When O2 Zr1 in Pnma, orthorhombic is calculated with r2SCAN, the electrons per atom (filled shells, Zr 4d) is 1.7, the band centre from the valence band top (filled shells, Zr 4d) is -3.11 eV, the electrons per atom (filled shells, O 2p) is 4.9 and the band centre from the valence band top (filled shells, O 2p) is -2.09 eV.
We ran r2SCAN+rVV10 on C26H38N4NiO4 in P-1, triclinic and found that its electron mass (at 10° from [101]) is 5.3 m_e, its electron mass (at 14° from [10−1]) is 8.2 m_e and its electron mass (at 4° from the normal to the ac plane) is 30 m_e.